Simulation summary

| compound | symmetry | system | theory | remark | result |
|---|---|---|---|---|---|
| amorphous SiO2 on an amorphous InGaZnO4 substrate (structural model 2) | - | In atom (bonded to 5 O at 2.04 to 2.44 Å and 1 F at 2.30 Å; bonded to the added F; 1.3 Å into the amorphous InGaZnO4 from the interface) at an O vacancy with added F (charge +1; 0.5 Å into the amorphous SiO2 from the interface) in a stack | r2SCAN ΔSCF on HSE06 geometries | atoms' shifts narrowly missed their lab check; one small model of the interface; includes a wider rearrangement of the stack | In 3d binding energy shift with respect to the same atom without the defect 0.72 eV |
| amorphous oxide with a metal composition of In:Ga:Zn = 2:1:3 | - | In atom (neighbours O at 2.06, 2.09, 2.21, 2.36 and 2.41 Å; H at 1.86 Å; nearest metal Zn at 3.11 Å; 1.86 Å from the defect) at interstitial H (charge -1; as H on metal; nearest metals In at 1.9 Å, In at 2.5 Å, In at 2.5 Å, Zn at 2.5 Å and Ga at 2.7 Å) | r2SCAN ΔSCF | not checked against measurements; a learned potential made the glass; usually not the lowest form at this charge; without the cell's charged background, about 0.2 eV higher per unit of positive charge | ΔBE(In 3d) relative to the In mean in the defect-free film -0.27 eV |
| amorphous In-Ga-Zn oxide (In:Ga:Zn = 3:1:1) | - | In atom (neighbours O at 2.11, 2.14, 2.16, 2.21, 2.28 and 2.44 Å; nearest metal Ga at 3.15 Å; 3.12 Å from the defect) at interstitial H (charge +1; as a hydroxyl; nearest metals Zn at 2.2 Å, In at 2.4 Å, In at 2.6 Å, Ga at 2.6 Å and In at 2.9 Å) | LAK ΔSCF on r2SCAN geometries | not checked against measurements; a learned potential made the glass; without the cell's charged background, about 0.2 eV higher per unit of positive charge | ΔBE(In 3d) relative to the In mean in the defect-free film 0.30 eV |
| CuAu-I ordered InGaAs2 | P-4m2 | Te on As's site next to Zn on Ga's site, In and Ga in alternate (001) planes (the real alloy is mostly random), charge 0, atom: In with 3 As at 2.60 to 2.61 Å and 1 Te at 2.83 Å, 2.8 Å from the defect | HSE06 ΔSCF on r2SCAN geometries | such values missed their lab check, which had only other elements; one k-point can split like atoms by about 0.3 eV | EB(In 3d) − EB(In 3d, perfect crystal) 0.21 eV |
| a-InZnO (In:Zn = 1:1) | - | In atom (with a share of the trapped electrons; neighbours O at 2.08, 2.09 and 2.10 Å; nearest metal Zn at 2.60 Å; 1.22 Å from the defect) at an O vacancy (charge 0; the missing O was bonded to 1 In and 2 Zn; nearest metals In at 1.2 Å, Zn at 1.8 Å, Zn at 1.8 Å, In at 3.4 Å and Zn at 3.5 Å) | r2SCAN ΔSCF | not checked against measurements; a learned potential made the glass | ΔBE(In 3d) relative to the In mean in the defect-free film -0.20 eV |
| bilayer of a-Al2O3 on top of a-InGaZnO4 | - | In atom (bonded to 5 O at 2.04 to 2.32 Å; 3.2 Å from the defect's centre; 0.9 Å into the amorphous InGaZnO4 from the interface) at an O vacancy with added N (charge +4; spin moment 1 μB; 3.4 Å into the amorphous InGaZnO4 from the interface) in a stack | HSE06 ΔSCF | atoms' shifts narrowly missed their lab check; one small model of the interface; the mean of any spin-split line; includes a wider rearrangement of the stack; an unsure alignment; atoms move off their sites; the defect has rebonded away from its first site | In 3d binding energy shift with respect to the same atom without the defect 0.64 eV |
| amorphous In-Ga oxide (In:Ga = 1:2) | - | In atom (with a share of the trapped electrons; neighbours O at 2.11, 2.32, 2.35, 2.39 and 2.44 Å; nearest metal In at 2.86 Å; 2.84 Å from the defect) at interstitial H (charge -1; as a hydroxyl; nearest metals Ga at 2.5 Å, Ga at 2.5 Å, Ga at 2.5 Å, Ga at 2.6 Å and In at 2.8 Å) | LAK ΔSCF on r2SCAN geometries | not checked against measurements; a learned potential made the glass; metals trap two of the electrons, and in HSE06 such forms are almost never as stable as charge +1; includes a lasting rearrangement of the glass; without the cell's charged background, about 0.2 eV higher per unit of positive charge | ΔBE(In 3d) relative to the In mean in the defect-free film -0.22 eV |
| a-InGaO (In:Ga = 1:1) | - | In atom (neighbours O at 2.09, 2.12, 2.19 and 2.21 Å; H at 1.86 Å; nearest metal In at 3.33 Å; 1.86 Å from the defect) at an O vacancy holding one H (charge -1; as H on metal; the missing O was bonded to 4 In; nearest metals In at 2.0 Å, In at 2.1 Å, In at 2.3 Å, In at 2.4 Å and In at 3.8 Å) | HSE06 ΔSCF on r2SCAN geometries | not checked against measurements; a learned potential made the glass; it may ionize in a larger cell; metals trap two of the electrons, and in HSE06 such forms are almost never as stable as charge +1; without the cell's charged background, about 0.2 eV higher per unit of positive charge | ΔBE(In 3d) relative to the In mean in the defect-free film -0.07 eV |
| amorphous oxide with a metal composition of In:Ga:Zn = 2:3:1 | - | In atom (neighbours O at 2.01, 2.05, 2.05 and 2.14 Å; nearest metal Ga at 3.25 Å; 2.36 Å from the defect) at an O vacancy (charge +2; the missing O was bonded to 3 In; nearest metals In at 2.2 Å, In at 2.4 Å, In at 2.7 Å, Ga at 2.8 Å and Zn at 3.3 Å) | r2SCAN ΔSCF | not checked against measurements; a learned potential made the glass; without the cell's charged background, about 0.2 eV higher per unit of positive charge | ΔBE(In 3d) relative to the In mean in the defect-free film 0.29 eV |
| amorphous In-Ga oxide (In:Ga = 3:1) | - | In atom (neighbours O at 2.07, 2.11, 2.22 and 2.32 Å; H at 1.97 Å; nearest metal In at 3.33 Å; 1.97 Å from the defect) at an O vacancy holding one H (charge -1; as H on metal; the missing O was bonded to 4 In; nearest metals In at 2.0 Å, In at 2.3 Å, In at 2.3 Å, In at 2.3 Å and In at 3.6 Å) | r2SCAN ΔSCF | not checked against measurements; a learned potential made the glass; it may ionize in a larger cell; metals trap two of the electrons, and in HSE06 such forms are almost never as stable as charge +1; without the cell's charged background, about 0.2 eV higher per unit of positive charge | ΔBE(In 3d) relative to the In mean in the defect-free film 0.51 eV |
| amorphous In-Zn oxide (In:Zn = 5:1) | - | In atom (with a share of the trapped electrons; neighbours O at 2.07, 2.26 and 2.28 Å; nearest metal In at 2.93 Å; 2.61 Å from the defect) at interstitial H (charge -1; as a hydroxyl; nearest metals In at 2.6 Å, In at 2.6 Å, In at 2.7 Å, Zn at 2.9 Å and In at 2.9 Å) | r2SCAN ΔSCF | not checked against measurements; a learned potential made the glass; it may ionize in a larger cell; metals trap two of the electrons, and in HSE06 such forms are almost never as stable as charge +1; includes a lasting rearrangement of the glass; without the cell's charged background, about 0.2 eV higher per unit of positive charge | ΔBE(In 3d) relative to the In mean in the defect-free film -0.13 eV |
| amorphous InGaZnO4 | - | In atom (with a share of the trapped electrons; neighbours O at 2.13, 2.26, 2.32, 2.33 and 2.60 Å; nearest metal In at 2.93 Å; 2.01 Å from the defect) at an O vacancy with one H 4.2 Å away (charge -1; as H on metal; the missing O was bonded to 2 In, 1 Ga and 1 Zn; the metals nearest to the vacant site are In at 1.6 Å, In at 2.0 Å, Zn at 2.2 Å, Ga at 3.3 Å and Ga at 3.4 Å) | r2SCAN ΔSCF | not checked against measurements; a learned potential made the glass; metals trap two of the electrons, and in HSE06 such forms are almost never as stable as charge +1; without the cell's charged background, about 0.2 eV higher per unit of positive charge | ΔBE(In 3d) relative to the In mean in the defect-free film -0.58 eV |
| a-InGaO (In:Ga = 1:5) | - | In atom (neighbours O at 2.12, 2.14, 2.14, 2.16, 2.22 and 2.43 Å; nearest metal Ga at 3.09 Å; 3.91 Å from the defect) at interstitial H (charge +1; as a hydroxyl; nearest metals Ga at 2.5 Å, Ga at 2.6 Å, In at 2.8 Å, Ga at 2.8 Å and Ga at 2.8 Å) | LAK ΔSCF on r2SCAN geometries | not checked against measurements; a learned potential made the glass; includes a lasting rearrangement of the glass; without the cell's charged background, about 0.2 eV higher per unit of positive charge | ΔBE(In 3d) relative to the In mean in the defect-free film -0.39 eV |
| ZnO | - | nearest-neighbor In_Zn–Li_Zn pair, charge 0, atom: In with 4 O at 2.02 to 2.10 Å, part of the defect | PBEsol ΔSCF on r2SCAN geometries | such values missed their lab check, which had only other elements | In 3d core-level binding energy shift relative to substitutional In on the Zn site in charge state +1 -0.49 eV |
| a-InGaO (In:Ga = 2:1) | - | In atom (neighbours O at 2.08, 2.10, 2.13, 2.19, 2.35 and 2.36 Å; nearest metal Ga at 3.16 Å), defect-free, quenched sample 4 | HSE06 ΔSCF on r2SCAN geometries | not checked against measurements; a learned potential made the glass | ΔBE(In 3d) relative to the In mean in the defect-free film -0.26 eV |
| amorphous oxide with a metal composition of In:Ga:Zn = 1:3:6 | - | In atom (with a share of the trapped electrons; neighbours O at 2.18, 2.19, 2.22 and 2.41 Å; nearest metal Zn at 2.59 Å; 2.67 Å from the defect) at interstitial H (charge -1; as a hydroxyl; nearest metals Zn at 2.4 Å, Zn at 2.4 Å, Ga at 2.6 Å, In at 2.7 Å and Ga at 3.0 Å) | HSE06 ΔSCF on r2SCAN geometries | not checked against measurements; a learned potential made the glass; metals trap two of the electrons, and in HSE06 such forms are almost never as stable as charge +1; includes a lasting rearrangement of the glass; without the cell's charged background, about 0.2 eV higher per unit of positive charge | ΔBE(In 3d) relative to the In mean in the defect-free film -0.49 eV |